Calculated properties

compound  case  method  remark  result
polar orthorhombic Pca21 phase of HfO₂ with selenium on 1.56% of the anion sites  fully relaxed Hf₃₂O₆₃Se supercell, single-domain, x_1 along the long axis and x_3 along P, with P referenced to fluorite  r²SCAN+rVV10  not checked against measurements  piezoelectric constant e33 -1.45 C/m²; piezoelectric constant e31 -1.57 C/m²; piezoelectric constant e32 -1.49 C/m²; piezoelectric constant e15 -0.24 C/m²; piezoelectric constant e24 0.67 C/m²
polar Pca2₁ Hf₀.₅Zr₀.₅O₂ with cation-site Y and anion-site F fractions of 3.12% and 1.56% respectively  at zero stress, single quasirandom Zr₁₆Hf₁₅YO₆₃F supercell without domain walls, tensor axes: 1 long axis, 3 along P (P = 0 in fluorite)  HSE06  not checked against measurements  piezoelectric constant e33 -1.31 C/m²; piezoelectric constant e31 -1.88 C/m²; piezoelectric constant e32 -1.56 C/m²; piezoelectric constant e15 -0.31 C/m²; piezoelectric constant e24 0.58 C/m²
germanium-doped wurtzite Zn₀.₆₇Mg₀.₃₃O (4.17% of the cation sites) with 4.17% compensating cation vacancies  fully relaxed, single Zn₂₈Mg₁₆Ge₂O₄₈ SQS, single domain  r2SCAN  not checked against measurements  piezoelectric constant e33 1.48 C/m²; piezoelectric constant e31 -0.54 C/m²; piezoelectric constant e15 -0.41 C/m²; piezoelectric constant e31,f of a clamped film -1.37 C/m²
polar orthorhombic (Pca21) HfO2 with Nd on 6.25% of the cation sites and compensating vacancies on 1.56% of the O sites  (001) film at 0% biaxial strain, one quasi-random Hf30Nd2O63 cell, single domain, axis 1 the long one and 3 along the polarization as counted from fluorite  LDA  not checked against measurements  piezoelectric constant e33 -1.56 C/m²; piezoelectric constant e31 -1.18 C/m²; piezoelectric constant e32 -1.40 C/m²; piezoelectric constant e15 -0.15 C/m²; piezoelectric constant e24 0.67 C/m²
HfO₂ (polar orthorhombic, No. 29) doped with Si and Sn on 6.25% and 6.25% of the cation sites respectively  at zero stress, single quasirandom Hf₂₈Si₂Sn₂O₆₄ supercell without domain walls, tensor axes: 1 long axis, 3 along P (P = 0 in fluorite)  r²SCAN+rVV10  not checked against measurements; the polar phase is strongly distorted  piezoelectric constant e33 -2.37 C/m²; piezoelectric constant e31 -2.60 C/m²; piezoelectric constant e32 -1.45 C/m²; piezoelectric constant e15 -0.40 C/m²; piezoelectric constant e24 0.68 C/m²
yttrium-doped wurtzite ZnO (12.5% of the cation sites) with 6.25% compensating cation vacancies  fully relaxed, single Zn₃₉Y₆O₄₈ SQS, single domain  LDA  not checked against measurements  piezoelectric constant e33 1.54 C/m²; piezoelectric constant e31 -0.35 C/m²; piezoelectric constant e15 -0.43 C/m²; piezoelectric constant e31,f of a clamped film -1.09 C/m²
N/H anion-codoped Pca21 ZrO₂, N on 1.56% and H on 1.56% of the anion sublattice  fully relaxed Zr₃₂O₆₂NH supercell, single-domain, x_1 along the long axis and x_3 along P, with P referenced to fluorite  PBEsol  not checked against measurements  piezoelectric constant e33 -1.37 C/m²; piezoelectric constant e31 -1.43 C/m²; piezoelectric constant e32 -1.72 C/m²; piezoelectric constant e15 -0.24 C/m²; piezoelectric constant e24 0.72 C/m²
Hf₀.₇₅Zr₀.₂₅O₂ (Pca2₁) doped with Ti at 6.25% of the cation sublattice  at zero stress, single quasirandom Hf₂₃Zr₇Ti₂O₆₄ supercell without domain walls, tensor axes: 1 long axis, 3 along P (P = 0 in fluorite)  PBEsol  not checked against measurements  piezoelectric constant e33 -1.55 C/m²; piezoelectric constant e31 -2.14 C/m²; piezoelectric constant e32 -1.77 C/m²; piezoelectric constant e15 -0.39 C/m²; piezoelectric constant e24 0.73 C/m²